DFT results

Q: What does r2SCAN+D3(BJ) give for a sheet of HfSbTe4 [C2/m] (2 layers)?
A: The work function is 5.30 eV.

Task: estimate the HSE06 result for the (10-10) surface plane of Mg3PtGa3Ge2 [P-62m] (slab thickness = 5.8 Å).
Answer: work function 4.19 eV

Task: estimate the mBEEF result for the (001) surface of Ti2Ga [Cmcm] (4.5 Å film).
Answer: work function 4.45 eV

Task: estimate the GAM result for the (010) surface plane of ZrCuGa [Pnma] (slab thickness = 8.3 Å).
Answer: work function 4.11 eV

Task: estimate the r²SCAN result for the (100) surface plane of LaNiBN [P4/nmm] (slab thickness = 7.4 Å).
Answer: work function 2.94 eV

Q: What does r2SCAN+SOC give for the (001) surface of Ta2AlO6 [P42/mnm] (13.4 Å film)?
A: The work function is 4.82 eV.

Q: What does vdW-DF-cx give for the (100) surface plane of TiIrCoGe [I-4m2] (slab thickness = 5.8 Å)?
A: The work function is 4.02 eV.

Q: What does LDA give for the (100) surface plane of Sr2SnSb2 [P4/mbm] (slab thickness = 4.1 Å)?
A: The work function is 3.89 eV.

Q: What does LDA give for the (001) surface of CoNiSi [Pnma] (10.5 Å film)?
A: The work function is 4.83 eV.

Task: estimate the HSE06 result for a thin (101)-oriented layer of Hf5AlPb2 (thickness ≈ 7 Å).
Answer: work function 3.63 eV

Q: What does r2SCAN+rVV10 give for the (010) surface plane of NbFeGe [Pnma] (slab thickness = 9.5 Å)?
A: The work function is 4.50 eV.

Q: What does PBEsol give for the (010) surface plane of Zr2TiN [Immm] (slab thickness = 8.1 Å)?
A: The work function is 3.37 eV.

Q: What does HSE06 give for the (0001) surface of PdAu8Zn6 [R-3] (10.6 Å film)?
A: The work function is 4.79 eV.

Q: What does PBEsol give for a thin (100)-oriented layer of Mo2RuNi (~8 Å thick ({110} of the parent tetragonal lattice), outermost Ni replaced by Pt)?
A: The work function is 4.75 eV.

Q: What does PBEsol give for the (100) surface of Rh2Cu5 [C2/c] (11.4 Å film)?
A: The work function is 4.62 eV.

Q: What does HSE06 give for the (110) surface plane of Cu3BiSe4 [Pmn2_1] (slab thickness = 10.4 Å)?
A: The work function is 5.32 eV.